Computed values

hybrid DFT (HSE06) predicts that the H-P pair (H$_\text{i}$–P$_\text{Si}$) in low quartz (silica) (spin state with total moment 1 μB for defect charge -1 and 0 μB for defect charge -2, metastable form of the defect at charge -1) (remark: one charge is never the lowest (negative U); the pair isn't bound at some charges; such energies were too low in their lab check) has a vertical photoluminescence energy for electron capture at charge -1 of 1.17 eV, a vertical defect-to-conduction-band transition energy, initial charge -2 of 4.53 eV, a vertical transition energy for radiative hole capture, initial charge state -2 of 3.29 eV and an E$_{opt}$ (vertical), hole photoionization to the valence band from charge -1 of 6.65 eV.

rev-vdW-DF2 predicts that an ordered monolayer of the sulfonic acid C4H10O3S (R-SO3H → RSO3* + H*, R = butyl, H* on a surface anion) on hexagonal La$_{2}$O$_{3}$, clean (0001) surface (coverage 4.99 molecules nm⁻², 2 per surface cell) (remark: this kind of calculation missed its lab check; includes a rearrangement of the surface) has a monolayer height, measured from the uncoated surface's highest atom to the molecules' highest atom with H omitted of 7.6 Å.

HSE06 on r2SCAN+rVV10 geometries gives Li-Al co-doped h-BN-like ZnO (8.33% Li, 8.33% Al of cation sites), constrained to be planar (no applied stress, one SQS realization with cell contents Zn$_{40}$Li$_{4}$Al$_{4}$O$_{48}$) (remark: this method missed its lab check) a computed energy band gap (counting any defect levels) of 2.71 eV.

optB88-vdW//rev-vdW-DF2 predicts that SiCH3 adsorbed on the CH3-precovered Si-terminated NiSi2(111) surface (5.2 CH3/nm²) (A = 1.15 nm²) (remark: the same calculation in rev-vdW-DF2 missed its lab check on clean surfaces) has a formation energy referenced to gas-phase CH$_{4}$, SiH$_{4}$ and H$_{2}$ of 0.28 eV and a shift in adsorption energy vs. the clean surface (positive if weaker) of 0.12 eV.

optB88-vdW on rev-vdW-DF2 geometries gives an ordered monolayer of the thiol C6H6S (R-SH → RS* + ½ H2, R = phenyl) on bare Ni(111) (remark: this kind of calculation missed its lab check; at one density or more, a ring has leant over, and binds through its carbons) a SAM packing density with the lowest energy per adsorbate (3.21 vs 3.85 vs 4.81) of 4.81 molecules/nm².

DFT (r2SCAN) predicts that a Ga atom (neighbours O at 1.83, 1.86, 1.90 and 1.93 Å; nearest metal Ga at 2.95 Å; 3.47 Å from the defect) at interstitial H (charge +1; as a hydroxyl; nearest metals Ga at 2.4 Å, Ga at 2.5 Å, Ga at 2.9 Å, Ga at 3.1 Å and Zn at 3.3 Å) in amorphous Ga-Zn oxide (Ga:Zn = 5:1) (remark: not checked against measurements; a learned potential made the glass; without the cell's charged background, about 0.2 eV higher per unit of positive charge; with the core hole its sign may differ) has a Ga 1s XPS binding energy shift (initial-state approximation) referenced to the mean of all Ga sites in the defect-free film of 0.76 eV and an initial-state chemical shift of the Ga 1s XPS binding energy from the same atom's defect-free value of 0.41 eV.

transition-state theory on r2SCAN+rVV10 predicts that the reaction Si-CH3 + H2S → Si-SH + CH4 of one molecule with one Si-CH3 bond in porous organosilica glass (SiCOH) with Me/Si = 2/3 (simulation cell: Si$_{27}$C$_{18}$O$_{45}$H$_{54}$) (representative scissile bond of 1.84 Å, attacked Si center bearing 3 O and 1 C, departing C bearing 3 H and 1 Si, angled 110°, 111° and 111° from that bond) (remark: not checked against measurements; the glass is a bond-switching model; no tunnelling or back reaction) has a common logarithm of the preexponential factor A in s⁻¹ (T = 25 °C, zero-point contribution included) of 12.1, a log10 of the rate constant in s⁻¹ from the pre-reaction complex at 400 °C of -7.6, a log₁₀ k$_{eff}$ (effective rate per bond in s⁻¹, equilibrium with 1 bar gas, 400 °C) of -11.7, a common logarithm of the preexponential factor A in s⁻¹ (T = 400 °C, zero-point contribution included) of 11.6, a log10 of the rate constant in s⁻¹ from the pre-reaction complex at 900 °C of 0.4 and a log₁₀ k$_{eff}$ (effective rate per bond in s⁻¹, equilibrium with 1 bar gas, 900 °C) of -4.3.

LAK with a full core hole on r2SCAN geometries predicts that an O atom (neighbours Ga at 1.87 Å (which has 4 O), In at 2.15 Å (5 O), In at 2.18 Å (6 O); 2.6 Å from the defect) at an O vacancy (charge +2; the missing O was bonded to 1 In and 2 Ga; nearest metals Ga at 2.2 Å, In at 2.3 Å, Ga at 2.4 Å, Ga at 3.4 Å and Zn at 3.5 Å) in amorphous phase of In-Ga-Zn-O with 2:3:1 cation stoichiometry (remark: such values missed their lab check; a learned potential made the glass) has an O K-edge NEXAFS onset shift referenced to the same atom without the defect of 0.03 eV and a ΔE$_{centroid}$ (O K-edge XAS, relative to the same atom without the defect) of -0.31 eV.

DFT (PBEsol) gives Ruddlesden-Popper Sr$_{5}$Ti$_{4}$O$_{13}$ with Ti-site Zr substitution (x = 1/2 per formula unit) (stress-free, space group P1, the ideal Ruddlesden-Popper cell's axes a ≤ b, single domain at 0 K and fixed strain) (remark: the same calculation in r2SCAN+rVV10 missed its lab check; functionals disagree on whether it's polar; the cell is polar, so this may be a frozen ferroelectric's response) an average static dielectric constant of 220, a static dielectric constant along a of 299, a static relative permittivity along the b axis of 302 and a c-axis static dielectric constant of 59.7.

DFT (r2SCAN) predicts that an O atom (bonded to 3 In; 2.92 Å from the defect) at an O vacancy holding one H (charge +1; as H on metal; the missing O was bonded to 2 In and 1 Ga; nearest metals Ga at 2.0 Å, In at 2.1 Å, In at 2.2 Å, In at 3.4 Å and In at 3.6 Å) in amorphous In-Ga-O with In:Ga = 2:1 (remark: not checked against measurements; a learned potential made the glass; includes a lasting rearrangement of the glass; without the cell's charged background, about 0.2 eV higher per unit of positive charge; with the core hole its sign may differ) has an O 1s XPS binding energy shift (initial-state approximation) referenced to the mean of all O sites in the defect-free film of -0.02 eV and an initial-state chemical shift of the O 1s XPS binding energy from the same atom's defect-free value of 0.06 eV.

TASK on r2SCAN geometries gives sodium-doped ZnTe (F-43m) with a dopant concentration of 2.8×10²⁰ atoms/cm³ (1.56% of the zinc replaced) (ordered neutral dopants, r2SCAN+rVV10 lattice parameters of the pristine host, spin-orbit coupling neglected) (remark: not checked against measurements) a carrier group velocity at the Fermi surface divided by that of the pristine host band, corrected for the array's zone folding of 0.89, a spectral weight retained by the unfolded band at E$_{F}$ of 87 %, a Na character of the band at the Fermi surface of 0.1 % and a replaced-atom character of the undoped band at the Fermi surface of 0.3 %.

r2SCAN+rVV10 on rescaled rev-vdW-DF2 geometries gives inward diffusion of B at the Al/Co-terminated CoAl(110) surface (1.5 B atoms/nm², from its most stable site up to 2.15 Å deep to that 2.15 to 4.3 Å deep) (remark: not checked against measurements; the slab may have a lower magnetic state; run without spin, though it may be magnetic; a host atom moved far off its site; not the effective barrier, as the route passes a lower minimum that would trap the atom) a saddle-point energy relative to the initial site, ZPE not included of 2.95 eV.

LAK on r2SCAN geometries gives an In atom (neighbours O at 2.14, 2.15, 2.18, 2.25 and 2.31 Å; nearest metal Ga at 3.13 Å; 2.06 Å from the defect) at an O vacancy with one H 2.1 Å away (charge 0; as H on metal; the missing O was bonded to 2 In and 1 Zn; the metals nearest to the vacant site are In at 2.1 Å, In at 2.1 Å, Zn at 2.4 Å, Zn at 3.6 Å and Zn at 3.6 Å) in a-InGaZnO$_{4}$ at a low density of 5.53 g/cm³ (remark: a learned potential made the glass; the structure isn't a minimum in HSE06; it may ionize in a larger cell; this form is never the stable one in HSE06) a s-channel spin population in the atom's projector augmented-wave sphere of 0.049 electrons, a p-projected spin density integrated over the atomic PAW sphere of 0.033 electrons and a local d spin magnetization in the PAW sphere of 0.005 electrons.

DFT (r2SCAN) predicts that Ni at an interstitial site in hafnium (space group P6$_{3}$/mmc) has an atomic magnetic moment of nickel of 0 Bohr magnetons, a relaxation volume ΔV$_{rel}$ of 15.8 Å^3 and a minimum Ni-Hf distance of 2.35 Å.

G0W0@ωB97X-D3(BJ)//ωB97X-D3(BJ) gives gaseous Co(tBu-dad) (name: (1,4-di-tert-butyl-1,4-diazabutadiene)cobalt) (remark: not checked against measurements; a ground state's spin is unsure) a binding energy of occupied level 37, counted from the highest, with levels of like energy grouped of 25.0 eV, a binding energy of occupied level 38, counted from the highest, with levels of like energy grouped of 26.9 eV, a binding energy of occupied level 39, counted from the highest, with levels of like energy grouped of 27.2 eV, a binding energy of occupied level 40, counted from the highest, with levels of like energy grouped of 27.6 eV and a binding energy of occupied level 41, counted from the highest, with levels of like energy grouped of 27.9 eV.

HSE06-D3(BJ) on r2SCAN+rVV10 geometries predicts that one B atom on suspended h-BN monolayer with 6 O atoms substituted at the rim of a four-atom vacancy made of one N and its three neighbours (remark: r2SCAN+rVV10 missed the one such barrier measured; the top is that of leaving the landing site, not of the opening itself; changing places with one of the sheet's atoms may be far easier; partly strain, at r2SCAN+rVV10's lattice constant) has an energy barrier for passing through the sheet from the landing site of 2.33 eV, an energy of the membrane-crossing transition state relative to the separated atom and sheet of -0.10 eV and a TS energy for passing through the layer relative to the pristine-layer adatom of 0.49 eV.

r2SCAN+rVV10 predicts that a surface O atom (bonded to H and 3 Zn; donating an H bond to O; 1.8 Å below the adsorbate-free surface's top heavy atom) beside reacted hexafluoroacetylacetone (enol) (split into C5HF6O2 (on Zn) and H (on O)) on hydroxylated ZnO(10$\bar{1}$0) surface of wurtzite with 3.0 terminal OH, 3.0 bridging OH and 3.0 H$_{2}$O molecules per nm² (adsorbate coverage of 0.75 per nm²) (remark: other products may be lower) has an O-H bond distance of 0.97 Å, a length of the shortest oxygen–zinc bond of 1.97 Å, a largest bond length d(O–Zn) of 2.12 Å and a H···O hydrogen-bond length (as donor) of 2.06 Å.

rev-vdW-DF2 predicts that MoOCl* on Mo$_{3}$Si(110) (Si-terminated) with 8.9 O per nm² pre-adsorbed (supercell area of 1.35 nm²) (remark: the surface itself rearranges; the layer rearranges into a higher form than its reference, and a lower one may exist; the layer has a lower arrangement that the search missed) has a net QTAIM charge on the adsorbate of -0.70 e, a work-function difference between the surface with and without the adsorbate of 0.19 eV and a highest harmonic vibrational frequency of the adsorbate of 640 cm⁻¹.

hybrid DFT (HSE06) predicts that the vacancy-Si pair (V$_\text{O}$–Si$_\text{Hf}$) in hafnium silicate (space group I4$_{1}$/amd) (lowest-energy structure taken separately for each charge) (remark: not checked against measurements) has a relaxation volume in charge state 0 of -8.3 Å^3, a biaxial strain coefficient of the formation energy, (001) plane, tensile strain positive, charge state q = 0 of 285 meV/%, a dE_f/dε for uniaxial stress ∥ [100] (ε > 0 in tension, q = 0, min. over orientations) of 55 meV/% and a maximum ∂E$_{form}$/∂ε over orientations, uniaxial tension along [100] with lateral relaxation, charge state 0 of 216 meV/%.

rev-vdW-DF2//r2SCAN+rVV10 predicts that the reaction H(surface) + HCl(g) → Cl(surface) + H2(g) on Ge(110) with one H on every top Ge atom after H→Cl exchange of 2.2 per nm² (1.36 nm² supercell) (remark: r2SCAN+rVV10 missed its lab check on metals) has a mean energy change of the reaction on going from zero to this coverage of -0.75 eV and a coverage-averaged reaction energy, 0.7 nm⁻² → this coverage of -0.73 eV.

r2SCAN+rVV10 predicts that Ca,Ta-codoped polar orthorhombic ZrO$_{2}$ (Pca2₁) with 6.25% Ca and 12.5% Ta on the cation sites (no applied stress, one SQS realization with cell contents Zr$_{26}$Ta$_{4}$Ca$_{2}$O$_{64}$) has a mean static relative permittivity at constant strain of 27.4, a low-frequency dielectric constant along [100], the long axis, at constant strain of 22.1, a b-axis static k value at fixed strain of 31.5 and a static dielectric constant parallel to the polarization axis c at constant strain of 28.6.

r2SCAN on r2SCAN+rVV10 geometries gives 2H-phase MoS$_{2}$ (P63/mmc) with 4.17% Hf-for-Mo substitution (dopant concentration 7.7×10²⁰ cm⁻³) (layered bulk crystal, periodic neutral dopants, pristine r2SCAN+rVV10 cell, no SOC) (remark: not checked against measurements; its carriers just fill a band of the ordered array, and might be free in a random alloy) a K conduction valley energy referenced to the CBM in the undoped host of 0.064 eV and a shift on doping of the K conduction valley relative to the conduction band minimum of 0.021 eV.

r2SCAN+rVV10 predicts that a single Ar atom on free-standing single-layer 1H-WSe$_{2}$ with a monovacancy in the upper Se plane (at the maximum of the minimum-energy path through the sheet) (remark: bonds of the sheet break open; new bonds form within the sheet) has a guest height above the sheet's central plane of -1.11 Å, a lateral distance from the defect center of 1.35 Å, a Bader charge on Ar of -0.08 e, a minimum guest-to-sheet argon–tungsten distance r$_{min}$ of 2.47 Å, an aperture expansion (mean in-plane nearest-neighbor displacement away from the guest) of 1.62 Å and a largest shift in position of a sheet atom of 1.64 Å.

r2SCAN+rVV10 gives the reaction Nb-O + HF → Nb-F + H-O of one molecule with one Nb-O bond in Nb$_{2}$O$_{5}$ glass (a single typical 2 Å bond between the attacked Nb (bound to 6 O) and the leaving O (bound to 2 Nb, bond angle 163°)) (remark: this method missed its lab check on reaction energies; a learned potential made the glass; other bonds change too; the search is unsure in glasses with a metal; the attacked bond doesn't fully break) an energy of the product minus that of the free molecule plus the empty glass of -0.88 eV.

optB88-vdW//rev-vdW-DF2 predicts that the elementary step Co(CO)$_{3}$(NO)* → Co(CO)$_{3}$* + NO* over the Si termination of CoSi$_{2}$(111) in the presence of preadsorbed iodine (5.4 atoms/nm²) (supercell area of 1.12 nm²) (remark: the same calculation in rev-vdW-DF2 missed its lab check on clean surfaces' barriers; the clean surface's value is doubtful; only an estimate, as no saddle converged) has a transition-state destabilisation relative to the clean surface, both energies referenced to the gas (positive = less stable) of 0.86 eV.

DD-PBE0 on HSE06 geometries predicts that Al-site Tc in α-aluminum oxide (space group R$\bar{3}$c) (charge 0, spin 1, about C1 symmetry, nucleus: Al with 6 O at 1.85 to 1.96 Å, 2.84 Å from the atom with the most spin) (remark: the isotropic part lacks core polarization) has an isotropic ²⁷Al HFCC of 4.99 MHz and an axial part b of the aluminum-27 hyperfine interaction (A∥ = A$_{iso}$ + 2b) of 0.79 MHz.

harmonic transition-state theory on rev-vdW-DF2 predicts that decomposition of adsorbed COOH to adsorbed CO and adsorbed OH on the Rh(100) surface (remark: this method missed its lab check on barriers; the saddle is mainly another motion than the bond's breaking) has a log10 of the rate constant of the forward reaction in s⁻¹ at 200 °C of 7.4, a log10 of the rate constant of the forward reaction in s⁻¹ at 300 °C of 8.5, a log10 of the rate constant of the forward reaction in s⁻¹ at 400 °C of 9.2 and a log10 of the reverse rate coefficient in s⁻¹ per surface site at 300 °C, for unit coverages of the reacting species of 1.8.

rev-vdW-DF2 gives an ordered monolayer of the carboxylic acid C13H10O2 (R-COOH → RCOO* + H*, R = biphenyl-4-yl, H* on a surface anion) on rutile TiO$_{2}$, clean (110) surface (remark: not checked against measurements; sensitive to the slab's thickness; a small difference, which magnifies errors; at one density or more, not every molecule is bonded to the surface; at one density or more, protons moved, so the layer isn't quite the equation's product) a ΔE per added molecule (3.49 → 5.23 molecules/nm², ΔE < 0 favorable) of -1.8 eV.

DFT (r2SCAN) predicts that an O atom (bonded to 1 In and 2 Ga; 3.51 Å from the defect) at interstitial H (charge -1; as a hydroxyl; nearest metals Ga at 2.2 Å, Ga at 2.4 Å, In at 2.7 Å, In at 3.0 Å and Ga at 3.2 Å) in amorphous In-Ga-O with In:Ga = 1:5 (remark: such values missed their lab check; a learned potential made the glass; metals trap two of the electrons, and in HSE06 such forms are almost never as stable as charge +1; includes a lasting rearrangement of the glass) has a NQCC C_Q for ¹⁷O of 3.44 MHz and an electric-field-gradient (EFG) asymmetry η of 0.54.

DFT (r2SCAN) gives H_i in a-SnO$_{2}$ (N = 156 atoms, sample 1) (remark: a learned potential made the glass; the activation energy is too high, to judge by measurements on In-Ga-Zn oxides) a long-range E$_{m}$ from the lowest-energy site in the +1 charge state of 1.32 eV.

G0W0@ωB97X-D3(BJ)//ωB97X-D3(BJ) predicts that gaseous n-C3F7 (name: heptafluoropropyl radical) (remark: not checked against measurements) has a binding energy of occupied level 13, counted from the highest, with levels of like energy grouped of 20.8 eV, a binding energy of occupied level 14, counted from the highest, with levels of like energy grouped of 21.5 eV, a binding energy of occupied level 15, counted from the highest, with levels of like energy grouped of 21.7 eV, a binding energy of occupied level 16, counted from the highest, with levels of like energy grouped of 23.1 eV, a binding energy of occupied level 17, counted from the highest, with levels of like energy grouped of 24.6 eV and a binding energy of occupied level 18, counted from the highest, with levels of like energy grouped of 26.9 eV.

r2SCAN on r2SCAN+rVV10 geometries gives one CO molecule in amorphous As2Se3 (at one cell's lowest site, centred 2.7 Å from the nearest atom of the undisturbed glass, closest contact C to As 2.76 Å) (remark: not checked against measurements; a learned potential made the glass) an incorporation energy E$_{inc}$ (free-gas reference, negative means bound) of 0.15 eV.